Calculated properties

compound & case & method & remark & result \\
\hline
bare monoclinic HfO2(-111) & band of the umbrella of CH3 bonded to Si (3 modes per cell) at the reacting site after the step SiMe3(NMe2) → SiMe3* + NMe2*, 1.3 nm² cell & PBEsol & not checked against measurements; the product may have lower forms; rough, from few k-points & infrared intensity per cell, sum of the two in-plane polarizations 110 km/mol \\
clean Si(001)-2×1 & band of the bend of SiH bonded to two Cl and Ge (the higher in wavenumber of 2 such; one mode per cell) at the reacting site after the step SiH2Cl2(g) → SiHCl2* + H* (at neighbouring atoms of two dimers in one row (bare Ge and bare Ge)), 2.4 nm² cell & PBEsol & not checked against measurements; the product may have lower forms; rough, from few k-points & infrared intensity per cell, sum of the two in-plane polarizations 64 km/mol \\
(101) surface of α-cristobalite SiO2 with 4.9 Q³ silanols/nm² & band of the scissor of NH2 bonded to Hf and N (one mode per cell) at the reacting site after the step O-HfCl3* + N2H4 → O-HfCl2(NHNH2)* + HCl (earlier: HfCl4 binds at O-H and loses Cl as HCl), 1.6 nm² cell & rev-vdW-DF2 & not checked against measurements; the product may have lower forms & out-of-plane IR intensity per cell 5.9 km/mol \\
β-Si3N4(0001) with 6.0 NH2 and 6.0 NH per nm² & band of the antisymmetric Si-C stretch of CH3 bonded to Si (mixed with the rock of CH3 bonded to Si; skeletal bend at Si bonded to two C, Cl and N; one mode per cell) at the reacting site after the step N-H* + SiMe3Cl → N-SiMe2Cl* + CH4, 1.5 nm² cell & PBEsol & not checked against measurements; the product may have lower forms; rough, from few k-points & infrared intensity per cell, sum of the two in-plane polarizations 110 km/mol \\